Calculated properties

[DFT-r2SCAN] ZrRhAl2 in Cmcm: atomic volume = 17 Å^3/atom
[DFT-r2SCAN] ordered Hf0.5Zr0.5TiN in Pm: unit cell dimension a = 5.136 Å, length of lattice vector b = 3.153 Å, c-axis lattice parameter = 5.196 Å, density = 7.765 g/cm^3, mean nearest-neighbor separation = 2.139 Å, angle β between the conventional lattice vectors a and c = 90.59 degrees
[PBEsol0+SOC] CdB2O4 in Cccm, -1.6% [100] uniaxial strain: calculated minimum direct band gap = 5.522 eV
[PET-OMat-S (machine-learned potential)] Ru7Al in Fm-3m: lowest zone-center optical phonon frequency (negative if imaginary) = -61.25 1/cm